Calculated properties

CaSnN2 (R-3m); an optimally tuned hybrid (PBE-based, with a spin-orbit correction); calculated Eg,dir − Eg,fund (OT hybrid functional) 0.02 eV
CsHgCl3 (P4/mbm); an optimally tuned hybrid (PBE-based, with a spin-orbit correction); calculated Eg,dir − Eg,fund (OT hybrid functional) 0.88 eV
Rb2AtI6Br (P1); an optimally tuned hybrid (PBE-based, with a spin-orbit correction); calculated Eg,dir − Eg,fund (OT hybrid functional) 0.14 eV
K2NiF4-type Ba2SnO4; an optimally tuned hybrid (PBE-based, with a spin-orbit correction); calculated Eg,dir − Eg,fund (OT hybrid functional) 0.32 eV
Sb3AsO6 (R-3m); an optimally tuned hybrid (PBE-based, with a spin-orbit correction); calculated Eg,dir − Eg,fund (OT hybrid functional) 0.22 eV
LiBiO2 (Ibam); an optimally tuned hybrid (PBE-based, with a spin-orbit correction); calculated Eg,dir − Eg,fund (OT hybrid functional) 0.00 eV
defect chalcopyrite ZnGa2Se4; an optimally tuned hybrid (PBE-based, with a spin-orbit correction); calculated Eg,dir − Eg,fund (OT hybrid functional) 0.00 eV
K2PdP2 (Cmcm); an optimally tuned hybrid (PBE-based, with a spin-orbit correction); calculated Eg,dir − Eg,fund (OT hybrid functional) 0.06 eV
Ba2ZnO2I2 (C2/m); an optimally tuned hybrid (PBE-based, with a spin-orbit correction); calculated Eg,dir − Eg,fund (OT hybrid functional) 0.00 eV
Rb2(IO3)(NO3) (Cm); an optimally tuned hybrid (PBE-based, with a spin-orbit correction); calculated Eg,dir − Eg,fund (OT hybrid functional) 0.00 eV
LiCa3Ag2P3 (Amm2); an optimally tuned hybrid (PBE-based, with a spin-orbit correction); calculated Eg,dir − Eg,fund (OT hybrid functional) 0.00 eV
BiAlCl6 (P-31c); an optimally tuned hybrid (PBE-based, with a spin-orbit correction); calculated Eg,dir − Eg,fund (OT hybrid functional) 0.08 eV
CuAlSeS (Pmm2); an optimally tuned hybrid (PBE-based, with a spin-orbit correction); calculated Eg,dir − Eg,fund (OT hybrid functional) 0.00 eV
TlI (Cmcm); an optimally tuned hybrid (PBE-based, with a spin-orbit correction); calculated Eg,dir − Eg,fund (OT hybrid functional) 0.11 eV
KMgAs (P4/nmm); an optimally tuned hybrid (PBE-based, with a spin-orbit correction); calculated Eg,dir − Eg,fund (OT hybrid functional) 0.04 eV
Li2Te (F-43m); an optimally tuned hybrid (PBE-based, with a spin-orbit correction); calculated Eg,dir − Eg,fund (OT hybrid functional) 1.12 eV
rocksalt RbF; an optimally tuned hybrid (PBE-based, with a spin-orbit correction); calculated Eg,dir − Eg,fund (OT hybrid functional) 0.14 eV
ThNF (P4/nmm); an optimally tuned hybrid (PBE-based, with a spin-orbit correction); calculated Eg,dir − Eg,fund (OT hybrid functional) 0.05 eV
KLiO (Cmce); an optimally tuned hybrid (PBE-based); calculated Eg,dir − Eg,fund (OT hybrid functional) 0.00 eV; tuned short-range exact-exchange admixture 30.1 %; ⟨r²⟩ − ⟨r⟩² of the Wannier function used for tuning 1.21 Å²
K2PtP2 (Cmcm); an optimally tuned hybrid (PBE-based, with a spin-orbit correction); calculated Eg,dir − Eg,fund (OT hybrid functional) 0.08 eV
CsZnInCl4 (Pnma); an optimally tuned hybrid (PBE-based, with a spin-orbit correction); calculated Eg,dir − Eg,fund (OT hybrid functional) 0.01 eV
ThNI (P4/nmm); an optimally tuned hybrid (PBE-based, with a spin-orbit correction); calculated Eg,dir − Eg,fund (OT hybrid functional) 0.00 eV
AuPH2 (I-42d); an optimally tuned hybrid (PBE-based, with a spin-orbit correction); calculated Eg,dir − Eg,fund (OT hybrid functional) 0.00 eV
ZnWN2 (P6_3/mmc); an optimally tuned hybrid (PBE-based, with a spin-orbit correction); calculated Eg,dir − Eg,fund (OT hybrid functional) 0.98 eV
KSb3O5 (P2_1/c); an optimally tuned hybrid (PBE-based, with a spin-orbit correction); calculated Eg,dir − Eg,fund (OT hybrid functional) 0.04 eV
ilmenite LiNbO3; an optimally tuned hybrid (PBE-based, with a spin-orbit correction); calculated Eg,dir − Eg,fund (OT hybrid functional) 0.00 eV
Rb2WS4 (Pnma); an optimally tuned hybrid (PBE-based, with a spin-orbit correction); calculated Eg,dir − Eg,fund (OT hybrid functional) 0.00 eV
BiPdNbO5 (Pm); an optimally tuned hybrid (PBE-based, with a spin-orbit correction); calculated Eg,dir − Eg,fund (OT hybrid functional) 0.38 eV
CaLa3ON3 (R3m); an optimally tuned hybrid (PBE-based, with a spin-orbit correction); calculated Eg,dir − Eg,fund (OT hybrid functional) 0.00 eV
ZrO(SO4) (I-4m2); an optimally tuned hybrid (PBE-based, with a spin-orbit correction); calculated Eg,dir − Eg,fund (OT hybrid functional) 0.00 eV
layered perovskite Li2SrTa2O7 (I4/mmm); an optimally tuned hybrid (PBE-based, with a spin-orbit correction); calculated Eg,dir − Eg,fund (OT hybrid functional) 0.40 eV
defect chalcopyrite CdGa2Te4 (I-4); an optimally tuned hybrid (PBE-based, with a spin-orbit correction); calculated Eg,dir − Eg,fund (OT hybrid functional) 0.00 eV